Computed values

## the bcc Mo(110) / 7.1 Si atoms per nm² / bcc Mo(110) junction, listed from the bottom up, close-packed rows parallel
LAK + Landauer transport results
remark: the same calculation in r2SCAN missed its lab check on sharp joins of pure metals; an idealized interface; a lower structure may exist
specific resistance: 1.30 fΩ m²
mean electron reflection probability: 59.1 %
Landauer conductance per area: 0.4563 ×10¹⁵ S/m²

## Cu2O(100) with 5.6×10¹⁴ cm⁻² bridging OH (copper native oxide model), reaction AlMe2(OiPr) → AlMe(OiPr)* + Me* (AlMe2(OiPr) = isopropoxodimethylaluminium), 1.43 nm² cell
HSE06-D3(BJ)//r²SCAN+rVV10 results
remark: r2SCAN+rVV10 missed its lab check on barriers; includes a rearrangement of the surface
activation barrier (from the adsorbed state): 1.30 eV

## bare TiC(100) slab, reaction MoO2Cl2 → MoO2Cl* + Cl*, 1.21 nm² cell
r²SCAN+rVV10 results
remark: not checked against measurements
reaction energy (from the separated reactants to the adsorbed products): -2.62 eV

## single Cu adatom on one layer of pseudomorphic Au on Ru(0001)
transition-state theory on r²SCAN+rVV10 results
remark: not checked against measurements; the added element's arrangement is assumed; only a scale, as the barrier is under 3 kT
rate per path of hopping in the easiest direction (100 °C): 1.2e+11 s⁻¹
rate per path of hopping in the easiest direction (250 °C): 2.7e+11 s⁻¹
rate per path of hopping in the easiest direction (400 °C): 4.2e+11 s⁻¹

## an isolated pair of neutral Cs and Bi atoms, lowest electronic state found, positive if the Bi end is positive
scalar-relativistic r²SCAN results
dipole moment (0.4 Å apart): -4.65 D
dipole moment (0.45 Å apart): -4.77 D
dipole moment (0.5 Å apart): -3.34 D
dipole moment (0.6 Å apart): -1.03 D
dipole moment (0.7 Å apart): 0.14 D
dipole moment (0.8 Å apart): 0.63 D

## SiH2CH2CHCH2* dissociation to SiHCH2CHCH2* + H* on the CoSi(100) surface exposing both Co and Si
RPBE//rev-vdW-DF2 results
remark: the top lies below the separated reactants or products
activation barrier from the adsorbed reactant: 0.19 eV

## N-doped amorphous Ga-Zn-O (one N_O, Ga:Zn = 5:1), at an O site originally bonded to Ga at 1.83 Å, Ga at 1.86 Å, Ga at 1.93 Å
HISS results
remark: a learned potential made the glass; not checked against measurements, and a related check on crystals missed; a single hole may be bound too weakly; one site in one model
transition level below conduction band (+1/0): 2.31 eV
transition level above valence band (+1/0): 2.03 eV

## SiO2 (amorphous, free surface OH: 1.4 nm⁻²), etch step (*O)2SiF2 + H2O(g) → (*O)SiF2(OH) + *OH (H2O breaking the Si-O back bond; once the site has reacted with 1 HF), at the Si that starts bonded to F at 1.58, F at 1.58, O at 1.59 and O at 1.60 Å, whose 1.60 Å bond breaks, 1.45 nm² cell
r²SCAN+rVV10 results
remark: one patch of a glass that a learned potential made; one site of one small amorphous model; the surface is metastable, as it has a lower form
zero-point correction to the activation barrier (from the adsorbed state): -0.08 eV
zero-point correction to the transition-state energy (relative to the separated reactants): 0.00 eV
zero-point correction to the adsorption energy before reaction: 0.08 eV
zero-point correction to the reaction energy (from the separated reactants to the product): 0.06 eV

## interstitial H in a non-crystalline In-Ga-Zn mixed oxide (In:Ga:Zn = 3:2:1 by moles of metal), mean over sites
r²SCAN + transition-state theory results
remark: a learned potential made the glass; not checked against measurements; in r2SCAN it would probably ionise first at some sites
log10 of the lowest-barrier hop's rate per second (charge -1, H moves among the metals, at 100 °C): 3.3
log10 of the lowest-barrier hop's rate per second (charge -1, H moves among the metals, at 250 °C): 6.1
log10 of the lowest-barrier hop's rate per second (charge -1, H moves among the metals, at 400 °C): 7.6

## a-InGaZnO4 (low density, 4.75 g/cc), O atom (neighbours Ga at 1.89 Å (which has 4 O), Zn at 2.00 Å (2 O), Zn at 2.13 Å (4 O), In at 2.21 Å (5 O); 2.5 Å from the defect) at an O vacancy (charge 0; the missing O was bonded to 2 In and 1 Zn; nearest metals Zn at 1.6 Å, In at 1.9 Å, In at 2.5 Å, Ga at 3.0 Å and Ga at 3.5 Å)
HSE06 on r²SCAN geometries results
remark: such values missed their lab check; a learned potential made the glass
quadrupole coupling C_Q of ¹⁷O: -3.18 MHz
field-gradient asymmetry η: 0.41

## reaction Ir(acac)(CO)2* → Ir(acac)(CO)* + CO* on Ir(111) precovered with 6.2 CH3 per nm², 1.61 nm² cell, acac: acetylacetonate
harmonic transition-state theory on rev-vdW-DF2 results
remark: this method missed its lab check on clean surfaces' barriers; may be too fast, as any rise to the separated fragments isn't counted
log10 of the forward rate constant in s⁻¹ (200 °C): 8.9
log10 of the forward rate constant in s⁻¹ (300 °C): 9.6
log10 of the forward rate constant in s⁻¹ (400 °C): 10.2
log10 of the reaction probability per collision from the gas (300 °C, if the layer doesn't block it): 0.0

## polar orthorhombic (Pca21) HfO2 with Al on 3.12% of the cation sites and Ta on 3.12% of the cation sites, stress-free, one quasi-random Hf30AlTaO64 cell, uniform polarization reversal with oxygen crossing the cation planes, through Pbcm
DFT-LDA results
remark: not checked against measurements
switching barrier: 158.4 meV per formula unit
energy of the reversed state relative to the start, with the dopants left in place: -1.5 meV per formula unit
spontaneous polarization (half the charge switched along c): 69.7 μC/cm²

## gaseous Ga(NH3)⁻, triplet, in loosely held pieces, anion of: amminegallium
r²SCAN-D4//ωB97X-D3(BJ) results
remark: the singlet is spin-contaminated, so the true gap is probably about twice this
electronic energy of the singlet relative to the triplet: 0.11 eV

## TaBr5* + Al* -> TaBr4* + AlBr* step on the Al-terminated Al3Ta(110) slab
r²SCAN+rVV10//rev-vdW-DF2 results
remark: the same calculation in rev-vdW-DF2 missed its lab check; the saddle has no imaginary mode on a rigid slab; a lower path, on which other bonds change too, may exist; further bonds break past the saddle
activation barrier from the separately adsorbed reactants: 0.79 eV

## gaseous WO2F⁺, singlet, cation of: fluorodioxotungsten
ωB97X-D3(BJ) results
zero-point energy: 0.242 eV

## N adatom on clean AlN(10-10), coverage 1.08 per nm²
r²SCAN+rVV10 results
shortest bond from adsorbate N to surface Al: 1.86 Å
shortest bond from adsorbate N to surface N: 1.47 Å